Computed values

compound; space group; system; functional; remark; result
first intermediate of silicon nitride etching in water, modelled as hydrolysis of the Si-N bond of the cluster SiF3-NHSiH3; -; "4 further explicit waters, in pure water, associative path; at this point: adduct"; B3LYP-D4/C-PCM; -; "Si–N_LG distance (LG: leaving group) 1.723 Å; length of the new Si-O bond 1.741 Å; angle θ between the newly formed bond and the bond to the leaving group (LG) 122 degrees"
hydrogen-terminated silicon (110) with one Si-H bond per top-layer atom; -; etch step (*Si)(*SiH)2Si• + IF5(g) → (*Si)(*SiH)2SiF + IF4(g) (the dangling bond taking F from IF5), lateral cell size: 1.25 nm²; r2SCAN+rVV10; "this method missed its lab check on barriers; semilocal DFT tends to lower or remove radicals' barriers"; "activation barrier relative to the adsorbed reactants 0.32 eV; transition-state energy relative to the separated reactants -0.11 eV"
RuTi; Pm-3m; cleavage on the (111) plane, cut between atomic planes 0.89 Å apart, with Ti outermost on one side and Ru on the other; DFT-r2SCAN; "not checked against measurements; r2SCAN probably overstates the clean faces' magnetism"; "relaxed W_sep (1×1 cell, total for the two surfaces) 6.20 J m⁻²; sum of the unrelaxed surface energies of the two cleavage faces (γ_1 + γ_2) 6.65 J m⁻²; σ_max of the rigid traction–separation curve 38.6 GPa; opening displacement at peak traction 0.66 Å; rigid decohesion energy per bond crossing the cleavage plane 0.56 eV"
gaseous YCl2(OtBu); -; name: (tert-butoxo)dichloroyttrium; G0W0@ωB97X-D3(BJ)//ωB97X-D3(BJ); not checked against measurements; "ionisation energy of occupied level 1, counted from the highest, degenerate levels grouped 10.6 eV; ionisation energy of occupied level 2, counted from the highest, degenerate levels grouped 11.3 eV; ionisation energy of occupied level 3, counted from the highest, degenerate levels grouped 11.5 eV; ionisation energy of occupied level 4, counted from the highest, degenerate levels grouped 11.9 eV; ionisation energy of occupied level 5, counted from the highest, degenerate levels grouped 12.2 eV; ionisation energy of occupied level 6, counted from the highest, degenerate levels grouped 12.8 eV"
niobium metal (Nb); Im-3m; sheared along [1-10] on (110), cell otherwise free to relax; DFT-r2SCAN; -; "strain normal to the shear plane at 1.4% shear strain 0.0 %; strain normal to the shear plane at 3.5% shear strain 0.4 %"
O vacancy near the interface of monoclinic ZrO2(001) on amorphous SiO2; -; 3.5 Å into the monoclinic ZrO2 layer from interface 2, 3-fold coordinated by Zr; TASK; "one site in one model; a nearby site is lower; a lower state of another sort isn't counted; the same calculation in HSE06 missed its lab check"; ε(+1/0) − E_VBM (monoclinic ZrO2) 3.77 eV
[Hf(C5H7O2)2(OH)2(H2O)]⁰(aq); -; "pentagonal bipyramidal, singlet, ligand bound by 4 carbonyl O; ligand, in any protonation state: acetylacetonate"; B3LYP-D4/C-PCM with 12 explicit outer waters; -; "mean Hf–O(carbonyl) bond length 2.197 Å; average Hf–O distance to the hydroxo ligands 2.063 Å; mean Hf–O(water) bond distance 2.266 Å; number of H-bonds donated to outer-shell waters 3; number of H-bonds accepted from outer-shell waters 6"
atomic N adsorbed on Mo(110) precovered with 1.8 CH2CHCHCH2 per nm²; -; 1.12 nm² cell; r2SCAN+rVV10//rev-vdW-DF2; "the same calculation in rev-vdW-DF2 missed its lab check on clean surfaces; the layer has a lower arrangement that the search missed"; "formation energy (reference species: NH3(g), H2(g)) -1.11 eV; change in adsorption energy relative to the clean surface (positive = weaker binding) -0.16 eV"
cubic SrTiO3:Hf (Pm-3m) with Hf_Ti on 3.7% of Ti sites, 6.2×10²⁰ cm⁻³; -; neutral dopants arranged periodically, fixed undoped r2SCAN cell, without spin-orbit interaction; TASK on r2SCAN geometries; "not checked against measurements; forms that distort the whole host were lower"; "energy of the lowest split conduction-band-edge level in the doped crystal relative to the undoped edge 0.022 eV; unfolded spectral weight of the lowest component of the split conduction band minimum 87 %; doping-induced shift of the second-lowest level of the split conduction band edge 0.226 eV; Bloch spectral weight of the next-to-lowest level of the split CB edge 12 %"
amorphous In-Ga oxide (In:Ga = 1:5); -; "Ga atom (bonded to 4 O; 2.33 Å from the defect) at an O vacancy with two H 4.0 and 5.8 Å away (charge +2; as one H on metal and a hydroxyl; the missing O was bonded to 3 Ga; the metals nearest to the vacant site are Ga at 2.1 Å, Ga at 2.2 Å, Ga at 2.6 Å, Ga at 2.8 Å and Ga at 3.0 Å)"; HSE06 on r2SCAN geometries; "such values missed their lab check; a learned potential made the glass; includes a lasting rearrangement of the glass"; quadrupole interaction constant C_Q of the ⁷¹Ga nucleus 27.7 MHz
amorphous In-Zn mixed oxide with a molar In-to-Zn ratio of 1:1; -; "H atom (neighbours Zn at 1.61 Å (which has 3 O), In at 2.04 Å (6 O); nearest O at 2.47 and 2.65 Å) at interstitial H (charge -1; as H on metal; nearest metals Zn at 1.6 Å, In at 2.0 Å, In at 2.7 Å, Zn at 2.7 Å and Zn at 2.8 Å)"; LAK on r2SCAN geometries; "such values missed their lab check, which had only other elements; a learned potential made the glass; usually not the lowest form at this charge; includes a lasting rearrangement of the glass"; "²H quadrupolar coupling constant (C_Q) 0.069 MHz; quadrupolar asymmetry parameter η_Q 0.21"
Y2Si2O7 glass; -; reaction Si-O + HF → Si-F + H-O of one molecule with one Si-O bond, at one 1.61 Å bond of the attacked SiO4 unit, selected for low transition-state energy, the leaving O bound to 1 Si and 2 Y at 88° and 141° from the bond; r2SCAN+rVV10; "this method missed its lab check on reaction energies; a learned potential made the glass; other bonds change too; the search is unsure in glasses with a metal; the molecule splits at another bond first; the attacked bond doesn't fully break"; "Δ_rG at 25 °C and gas partial pressures of 1 bar each 0.04 eV; Δ_rG at 400 °C and gas partial pressures of 1 bar each 0.65 eV; Δ_rG at 900 °C and gas partial pressures of 1 bar each 1.43 eV"